Relaxed structures from a DFT study of Ni on Ga's site at the Ga core of the Lomer edge dislocation in GaAs (F-43m)

They can include metastable forms and reference structures, such as a clean host or a free molecule. Learned potentials proposed many of the starting structures, and made any amorphous part.

The defect in the dipole's cell (As280Ga279Ni, charge +1, net moment 1.9 μB), relaxed in r2SCAN:
560
Lattice="19.9079 -20.1493 -2.0116 19.9108 20.1493 1.9971 0 0 16.0337" pbc="T T T"
Ga 1.526 -0.773 -0.056
Ga 19.951 -18.017 -0.012
As 22.041 -16.574 -0.013
As 18.072 -16.524 -0.014
Ga 20.446 -12.264 -0.014
Ga 24.436 -12.293 -0.012
Ga 16.556 -12.158 -0.015
Ga 12.633 -11.978 -0.007
As 26.513 -10.89 -0.011
As 18.537 -10.764 -0.012
As 22.456 -10.823 -0.012
As 10.616 -10.669 -0.005
As 14.646 -10.687 -0.012
Ga 8.618 -6.667 -0.003
Ga 12.601 -6.676 -0.007
Ga 16.505 -6.566 -0.009
Ga 20.375 -6.482 -0.009
Ga 24.382 -6.474 -0.01
Ga 28.47 -6.382 -0.011
Ga 32.58 -6.381 -0.011
As 10.614 -5.365 -0.004
As 6.713 -5.213 -0.004
As 14.508 -5.225 -0.007
As 18.362 -5.04 -0.008
As 22.322 -5.031 -0.009
As 26.358 -4.978 -0.01
As 34.686 -4.978 -0.012
As 30.523 -4.857 -0.012
Ga 9.391 -1.237 -0.004
Ga 11.826 -1.241 -0.002
Ga 5.538 -0.813 -0.005
Ga 15.678 -0.823 -0.006
Ga 19.695 -0.744 -0.007
Ga 23.732 -0.699 -0.008
Ga 37.315 -0.708 -0.023
Ga 27.821 -0.621 -0.01
Ga 33.227 -0.623 -0.014
As 19.545 -19.408 1.995
Ga 22.261 -15.153 1.993
Ga 18.294 -15.107 1.994
As 20.329 -13.684 1.993
As 24.348 -13.746 1.993
As 16.478 -13.526 1.995
Ga 18.538 -9.37 1.994
Ga 22.459 -9.377 1.993
Ga 26.503 -9.4 1.993
Ga 10.613 -9.326 1.999
Ga 14.638 -9.343 1.995
As 8.602 -8.009 2.002
As 12.631 -8.021 1.996
As 16.584 -7.938 1.995
As 20.475 -7.907 1.995
As 24.466 -7.936 1.994
As 28.512 -7.879 1.993
Ga 10.607 -4.032 2
Ga 6.83 -3.855 2.003
Ga 14.387 -3.863 1.996
Ga 18.165 -3.628 1.996
Ga 22.135 -3.599 1.995
Ga 26.224 -3.523 1.994
Ga 34.826 -3.523 1.991
Ga 30.527 -3.364 1.993
As 8.785 -2.515 1.998
As 12.437 -2.518 2.003
As 5.107 -2.207 2
As 16.115 -2.215 1.998
As 20.052 -2.149 1.997
As 24.061 -2.118 1.996
As 36.984 -2.119 1.988
As 28.224 -2.024 1.994
As 32.823 -2.025 1.992
Ga 8.181 1.906 1.999
Ga 13.04 1.906 2.001
Ga 4.049 2.084 1.99
Ga 17.176 2.096 1.999
Ga 21.192 2.146 1.998
Ga 25.129 2.207 1.997
Ga 35.918 2.199 1.987
Ga 28.79 2.685 1.993
Ga 32.256 2.683 1.993
As 10.616 3.103 2.001
As 6.238 3.461 1.998
As 14.99 3.459 2.002
As 19.097 3.581 2.001
As 23.069 3.64 1.999
As 26.768 3.938 1.995
As 34.28 3.932 1.991
As 30.523 4.283 1.994
Ga 8.605 7.716 2.003
Ga 12.634 7.717 2.002
Ga 16.706 7.863 2.001
Ga 20.696 7.901 2
Ga 24.589 8.014 1.997
Ga 28.506 8.178 1.994
As 10.618 9.241 2.002
As 14.628 9.263 2.001
As 18.684 9.335 2.001
As 22.604 9.401 1.999
As 26.499 9.481 1.997
Ga 24.617 13.613 1.986
Ga 16.757 13.68 2
Ga 20.759 13.685 1.996
As 18.808 15.125 1.995
As 22.758 15.149 1.978
Ga 19.95 -18.015 4.001
As 22.041 -16.573 3.999
As 18.071 -16.523 4
Ga 20.445 -12.263 4
Ga 24.436 -12.293 3.998
Ga 16.555 -12.157 4.006
Ga 12.631 -11.977 4.004
As 26.513 -10.89 3.997
As 18.536 -10.763 4.001
As 22.456 -10.822 3.998
As 10.614 -10.667 4.005
As 14.645 -10.686 4.004
Ga 8.621 -6.667 4.007
Ga 12.603 -6.677 4
Ga 16.506 -6.567 3.999
Ga 20.375 -6.482 3.999
Ga 24.382 -6.475 3.998
Ga 28.47 -6.382 3.997
Ga 32.58 -6.381 3.997
As 10.617 -5.365 4.003
As 6.716 -5.217 4.008
As 14.509 -5.226 4.001
As 18.362 -5.04 4
As 22.322 -5.031 3.999
As 26.358 -4.978 3.998
As 34.688 -4.977 3.996
As 30.524 -4.857 3.997
Ga 9.391 -1.239 4.004
Ga 11.826 -1.242 4.005
Ga 5.542 -0.822 4.007
Ga 15.678 -0.823 4.002
Ga 1.531 -0.744 4.008
Ga 19.695 -0.744 4.001
Ga 23.731 -0.7 4
Ga 37.315 -0.705 3.994
Ga 27.82 -0.622 3.998
Ga 33.227 -0.623 3.996
As 7.742 0.526 4.004
As 13.483 0.522 4.006
As 3.667 0.695 4.006
As 17.558 0.692 4.003
As 21.589 0.745 4.002
As 25.624 0.819 4.001
As 35.423 0.816 3.994
As 29.279 1.347 3.998
As 31.766 1.346 3.997
Ga 10.617 4.631 4.005
Ga 6.404 4.9 4.005
Ga 14.826 4.905 4.006
Ga 18.88 5.006 4.004
Ga 22.848 5.056 4.003
Ga 26.677 5.311 4
Ga 34.371 5.303 3.995
Ga 30.522 5.583 3.998
As 8.582 6.208 4.005
As 12.65 6.21 4.005
As 16.792 6.407 4.006
As 20.811 6.477 4.005
As 24.663 6.638 4.002
As 28.512 6.847 4.001
As 32.534 6.84 3.996
Ga 10.619 10.745 4.005
Ga 14.639 10.753 4.005
Ga 18.68 10.784 4.004
Ga 22.6 10.797 4.002
Ga 26.498 10.834 3.997
As 16.671 12.219 4.004
As 24.547 12.238 3.995
As 12.629 12.271 4.005
As 20.662 12.257 4.001
Ga 22.965 16.533 4
Ga 19.004 16.551 3.999
As 21.079 18.008 3.988
As 19.546 -19.413 6.003
Ga 22.264 -15.157 6.008
Ga 18.305 -15.127 6.016
As 20.332 -13.688 6.006
As 24.35 -13.747 6.002
As 16.488 -13.539 6.013
Ga 18.538 -9.367 6.004
Ga 22.46 -9.376 6.003
Ga 26.503 -9.4 6.002
Ga 10.612 -9.325 6.009
Ga 14.634 -9.336 6.005
As 8.601 -8.008 6.012
As 12.627 -8.017 6.006
As 16.584 -7.936 6.004
As 20.476 -7.905 6.003
As 24.466 -7.935 6.002
As 28.512 -7.879 6.002
Ga 10.607 -4.032 6.007
Ga 6.83 -3.855 6.013
Ga 14.387 -3.864 6.004
Ga 18.165 -3.628 6.004
Ga 22.136 -3.6 6.003
Ga 26.224 -3.523 6.002
Ga 34.825 -3.523 6.001
Ga 30.526 -3.365 6.002
As 8.785 -2.515 6.007
As 12.437 -2.518 6.011
As 5.108 -2.206 6.015
As 16.114 -2.215 6.006
As 20.052 -2.149 6.005
As 24.061 -2.118 6.004
As 36.983 -2.119 6
As 28.224 -2.024 6.003
As 32.823 -2.025 6
Ga 8.181 1.906 6.01
Ga 13.04 1.906 6.009
Ga 4.049 2.085 6.023
Ga 17.176 2.095 6.007
Ga 21.192 2.145 6.006
Ga 25.129 2.207 6.005
Ga 35.918 2.199 6
Ga 28.79 2.684 6.002
Ga 32.256 2.683 6.001
As 10.616 3.103 6.009
As 6.238 3.461 6.011
As 14.989 3.459 6.011
As 19.097 3.581 6.009
As 23.069 3.639 6.007
As 26.768 3.938 6.003
As 34.28 3.932 6
As 30.523 4.282 6.002
Ga 8.605 7.715 6.007
Ga 12.633 7.716 6.008
Ga 16.706 7.863 6.009
Ga 20.697 7.902 6.008
Ga 24.59 8.016 6.006
Ga 28.502 8.184 6.004
As 10.618 9.241 6.008
As 14.628 9.262 6.009
As 18.685 9.337 6.009
As 22.605 9.404 6.008
As 26.494 9.491 6.006
Ga 24.628 13.596 6.008
Ga 16.758 13.679 6.008
Ga 20.761 13.677 6.008
As 18.813 15.125 6.007
As 22.771 15.122 6.009
Ga 19.983 -18.063 8.033
As 18.094 -16.557 8.027
As 22.055 -16.586 8.009
Ga 20.445 -12.261 8.008
Ga 24.437 -12.294 8.007
Ga 16.553 -12.151 8.01
Ga 12.632 -11.977 8.012
As 26.514 -10.89 8.006
As 18.537 -10.761 8.008
As 22.457 -10.822 8.006
As 10.615 -10.668 8.013
As 14.643 -10.683 8.01
Ga 8.618 -6.667 8.017
Ga 12.6 -6.674 8.01
Ga 16.505 -6.565 8.008
Ga 20.375 -6.481 8.007
Ga 24.382 -6.474 8.007
Ga 28.47 -6.382 8.006
Ga 32.58 -6.382 8.005
As 10.612 -5.362 8.013
As 6.713 -5.212 8.02
As 14.508 -5.224 8.01
As 18.362 -5.039 8.009
As 22.322 -5.03 8.008
As 26.358 -4.978 8.006
As 34.685 -4.979 8.005
As 30.523 -4.857 8.006
Ga 9.391 -1.237 8.012
Ga 11.826 -1.242 8.014
Ga 5.538 -0.812 8.021
Ga 15.678 -0.823 8.01
Ga 19.695 -0.744 8.009
Ga 23.732 -0.7 8.008
Ga 37.314 -0.708 8.01
Ga 27.821 -0.622 8.007
Ga 33.227 -0.624 8.005
As 7.744 0.529 8.015
As 13.483 0.522 8.015
As 3.661 0.701 8.039
As 17.558 0.692 8.011
As 21.589 0.745 8.01
As 25.624 0.819 8.009
As 35.423 0.814 8.003
As 29.28 1.347 8.006
As 31.767 1.345 8.005
Ga 10.621 4.634 8.011
Ga 6.415 4.91 8.011
Ga 14.827 4.905 8.014
Ga 18.881 5.006 8.012
Ga 22.849 5.056 8.01
Ga 26.678 5.31 8.008
Ga 34.374 5.301 8.006
Ga 30.524 5.582 8.006
As 8.589 6.214 8.011
As 12.653 6.211 8.013
As 16.793 6.407 8.014
As 20.812 6.477 8.012
As 24.664 6.637 8.009
As 28.514 6.846 8.006
As 32.537 6.838 8.005
Ga 10.618 10.745 8.012
Ga 14.639 10.753 8.012
Ga 18.68 10.784 8.015
Ga 22.6 10.797 8.014
Ga 26.497 10.835 8.015
As 16.671 12.219 8.013
As 24.546 12.24 8.022
As 12.628 12.271 8.012
As 20.662 12.257 8.015
Ga 22.966 16.534 8.017
Ga 19.004 16.551 8.015
As 21.079 18.009 8.023
Ga 1.524 -0.769 8.072
As 19.653 -19.547 10.008
Ga 22.262 -15.16 10.01
Ga 18.3 -15.115 10.011
As 20.333 -13.685 10.01
As 24.35 -13.749 10.01
As 16.483 -13.532 10.013
Ga 18.538 -9.366 10.012
Ga 22.46 -9.375 10.01
Ga 26.504 -9.4 10.01
Ga 10.613 -9.326 10.017
Ga 14.635 -9.335 10.013
As 8.601 -8.01 10.02
As 12.627 -8.016 10.014
As 16.584 -7.934 10.013
As 20.476 -7.905 10.012
As 24.467 -7.935 10.011
As 28.512 -7.879 10.01
Ga 10.603 -4.032 10.017
Ga 6.826 -3.852 10.026
Ga 14.387 -3.862 10.013
Ga 18.165 -3.627 10.013
Ga 22.135 -3.599 10.012
Ga 26.224 -3.523 10.011
Ga 34.825 -3.523 10.008
Ga 30.526 -3.363 10.01
As 8.781 -2.51 10.017
As 12.435 -2.519 10.019
As 5.108 -2.193 10.031
As 16.114 -2.214 10.015
As 20.052 -2.149 10.014
As 24.061 -2.118 10.012
As 36.979 -2.13 10.01
As 28.223 -2.024 10.011
As 32.821 -2.026 10.009
Ga 8.196 1.915 10.017
Ga 13.042 1.907 10.018
Ga 17.177 2.095 10.015
Ga 21.193 2.145 10.014
Ga 25.131 2.207 10.013
Ga 35.924 2.192 10.012
Ga 28.793 2.684 10.011
Ga 32.26 2.681 10.01
As 10.624 3.107 10.017
As 6.263 3.477 10.014
As 14.991 3.459 10.019
As 19.098 3.581 10.017
As 23.07 3.639 10.015
As 26.77 3.937 10.012
As 34.286 3.928 10.009
As 30.527 4.281 10.01
Ga 8.607 7.718 10.016
Ga 12.634 7.717 10.017
Ga 16.706 7.863 10.017
Ga 20.696 7.9 10.017
Ga 24.589 8.013 10.014
Ga 28.506 8.178 10.011
As 10.619 9.242 10.017
As 14.629 9.263 10.017
As 18.684 9.335 10.018
As 22.604 9.401 10.016
As 26.499 9.481 10.014
Ga 24.616 13.615 10.032
Ga 16.757 13.679 10.017
Ga 20.759 13.685 10.02
As 18.808 15.125 10.019
As 22.756 15.152 10.041
Ga 4.094 2.095 10.055
Ga 19.987 -18.067 11.989
As 18.096 -16.561 11.992
As 22.057 -16.587 12.01
Ga 20.446 -12.261 12.013
Ga 24.437 -12.294 12.012
Ga 16.553 -12.151 12.015
Ga 12.632 -11.977 12.019
As 26.514 -10.89 12.014
As 18.537 -10.761 12.015
As 22.457 -10.822 12.014
As 10.615 -10.669 12.021
As 14.643 -10.683 12.016
Ga 8.62 -6.669 12.024
Ga 12.601 -6.673 12.018
Ga 16.505 -6.565 12.016
Ga 20.375 -6.481 12.016
Ga 24.383 -6.474 12.015
Ga 28.471 -6.382 12.015
Ga 32.582 -6.38 12.014
As 10.613 -5.363 12.021
As 6.714 -5.217 12.025
As 14.509 -5.224 12.018
As 18.362 -5.039 12.017
As 22.323 -5.03 12.016
As 26.358 -4.978 12.015
As 34.687 -4.978 12.013
As 30.524 -4.857 12.014
Ga 9.39 -1.239 12.022
Ga 11.828 -1.244 12.023
Ga 5.532 -0.778 12.026
Ga 15.679 -0.823 12.019
Ni 1.636 -0.717 12.023
Ga 19.696 -0.744 12.018
Ga 23.732 -0.7 12.017
Ga 37.349 -0.712 12.01
Ga 27.821 -0.622 12.015
Ga 33.234 -0.626 12.012
As 7.756 0.538 12.021
As 13.483 0.522 12.023
As 3.625 0.709 12.024
As 17.558 0.692 12.02
As 21.589 0.745 12.018
As 25.625 0.819 12.017
As 35.44 0.802 12.01
As 29.283 1.345 12.014
As 31.772 1.343 12.014
Ga 10.623 4.635 12.022
Ga 6.42 4.913 12.021
Ga 14.828 4.906 12.022
Ga 18.881 5.006 12.021
Ga 22.849 5.055 12.019
Ga 26.678 5.31 12.016
Ga 34.373 5.301 12.012
Ga 30.525 5.581 12.014
As 8.592 6.217 12.022
As 12.654 6.212 12.022
As 16.793 6.407 12.023
As 20.812 6.476 12.021
As 24.664 6.636 12.018
As 28.515 6.843 12.015
As 32.537 6.838 12.013
Ga 10.619 10.746 12.022
Ga 14.64 10.754 12.021
Ga 18.679 10.784 12.021
Ga 22.597 10.795 12.021
Ga 26.502 10.827 12.018
As 16.671 12.219 12.022
As 24.55 12.228 12.022
As 12.629 12.271 12.021
As 20.66 12.256 12.022
Ga 19.025 16.566 12.017
Ga 22.937 16.591 12.055
As 21.03 18.08 12.145
As 19.548 -19.416 14.019
Ga 22.265 -15.158 14.012
Ga 18.307 -15.129 14.004
As 20.332 -13.689 14.013
As 24.351 -13.747 14.017
As 16.489 -13.541 14.011
Ga 18.538 -9.367 14.019
Ga 22.46 -9.376 14.018
Ga 26.504 -9.4 14.019
Ga 10.613 -9.326 14.025
Ga 14.635 -9.336 14.02
As 8.602 -8.01 14.028
As 12.628 -8.017 14.022
As 16.584 -7.935 14.021
As 20.476 -7.905 14.02
As 24.467 -7.935 14.019
As 28.512 -7.879 14.019
Ga 10.603 -4.033 14.026
Ga 6.825 -3.852 14.026
Ga 14.387 -3.862 14.022
Ga 18.165 -3.628 14.021
Ga 22.135 -3.599 14.021
Ga 26.224 -3.522 14.019
Ga 34.826 -3.522 14.018
Ga 30.527 -3.363 14.018
As 8.782 -2.512 14.024
As 12.434 -2.519 14.03
As 5.107 -2.195 14.019
As 16.114 -2.214 14.024
As 20.052 -2.149 14.022
As 24.061 -2.118 14.021
As 36.981 -2.13 14.012
As 28.223 -2.024 14.02
As 32.822 -2.026 14.017
Ga 8.198 1.915 14.026
Ga 13.042 1.907 14.027
Ga 4.096 2.095 13.994
Ga 17.177 2.096 14.024
Ga 21.193 2.145 14.022
Ga 25.131 2.207 14.022
Ga 35.924 2.191 14.009
Ga 28.793 2.684 14.018
Ga 32.261 2.681 14.018
As 10.624 3.107 14.027
As 6.265 3.478 14.028
As 14.991 3.46 14.027
As 19.098 3.581 14.026
As 23.07 3.639 14.024
As 26.771 3.937 14.02
As 34.287 3.927 14.015
As 30.528 4.281 14.018
Ga 8.607 7.718 14.027
Ga 12.635 7.718 14.026
Ga 16.706 7.863 14.026
Ga 20.695 7.9 14.025
Ga 24.589 8.013 14.022
Ga 28.506 8.178 14.02
As 10.62 9.242 14.027
As 14.629 9.263 14.026
As 18.684 9.336 14.026
As 22.604 9.4 14.024
As 26.498 9.481 14.022
Ga 24.623 13.6 14.025
Ga 16.762 13.683 14.025
Ga 20.753 13.687 14.025
As 18.806 15.132 14.024
As 22.767 15.129 14.026
As 21.033 18.079 15.898
As 7.744 0.529 16.026
As 13.483 0.522 16.032
As 3.661 0.7 16.007
As 17.558 0.693 16.029
As 21.589 0.746 16.027
As 25.624 0.819 16.026
As 35.423 0.813 16.017
As 29.28 1.347 16.023
As 31.767 1.346 16.023
Ga 10.622 4.634 16.032
Ga 6.415 4.911 16.032
Ga 14.827 4.906 16.031
Ga 18.881 5.006 16.029
Ga 22.849 5.055 16.028
Ga 26.678 5.309 16.024
Ga 34.375 5.3 16.018
Ga 30.526 5.58 16.022
As 8.59 6.214 16.033
As 12.653 6.212 16.031
As 16.793 6.407 16.031
As 20.811 6.476 16.03
As 24.664 6.636 16.026
As 28.516 6.843 16.024
As 32.538 6.837 16.02
Ga 10.619 10.746 16.031
Ga 14.64 10.754 16.03
Ga 18.68 10.784 16.03
Ga 22.597 10.796 16.028
Ga 26.502 10.827 16.027
As 16.671 12.219 16.029
As 24.55 12.228 16.027
As 12.628 12.271 16.03
As 20.66 12.256 16.027
Ga 19.028 16.567 16.031
Ga 22.935 16.589 16
